First-principles data

fluorinated bixbyite Y2O3(111), with 3.1 F per nm², ligand transfer F* + SiCl2(CH3)2 → Cl* + SiFCl(CH3)2, which hands Cl to a top Y atom (originally bonded to 3 O and 3 F), 1.94 nm² cell / rev-vdW-DF2//r2SCAN+rVV10 (remark: r2SCAN+rVV10 missed its lab check on barriers) / activation energy from the adsorbed state 1.11 eV / transition state energy with respect to the separated reactants 0.43 eV / transition-state energy relative to the adsorbed products 1.54 eV / overall barrier height with desorption, max(Ej − Ei) for state j after state i 1.11 eV
H-covered Si0.75Ge0.25(001)-(2×1) under −1.0% epitaxial strain, commensurate with Si, reaction Si3H8(g) + H* → SiH3* + Si2H6(g) (exchange with a surface group; the molecule's Si atom gives one of its own H atoms to the leaving group, and takes the surface's) at a surface Si atom, 2.36 nm² cell / RPBE//r2SCAN+rVV10 (remark: not checked against measurements; one random arrangement of the alloy) / activation energy from the adsorbed state 1.66 eV / ETS relative to separated reactants 2.10 eV / energy barrier of the reverse surface reaction, from adsorbed products 1.92 eV / overall kinetic barrier for reaction and desorption (largest cumulative climb between any state and a later one) 2.10 eV